With HSE06, we obtain for substitutional C on the O site paired with substitutional Ti on the Hf site (C_O–Ti_Hf) in ordered Hf0.5Zr0.5O2 [Pc] (polar orthorhombic phase, Hf and Zr in alternate (001) planes, charge +1, spin 1/2, on the O site with 2 Hf and 1 Zr at a mean 2.11 Å, about C1 symmetry, nucleus: Zr with 6 O at 2.03 to 2.28 Å and 1 C at 2.59 Å, 2.59 Å from the atom with the most spin) (remark: not checked against measurements; this charge is never the stable one) a ⁹¹Zr quadrupole coupling constant C_Q of -52.7 MHz and an EFG asymmetry parameter η of 0.35.
With PBEsol on HSE06 geometries, we obtain for Ta on Zr's site in monoclinic ZrO2 [P21/c] (charge 0, spin 1/2, about C1 symmetry, nucleus: Zr with 7 O at 2.05 to 2.28 Å, 3.44 Å from the atom with the most spin) (remark: not checked against measurements) a ⁹¹Zr quadrupole coupling constant C_Q of -21.8 MHz.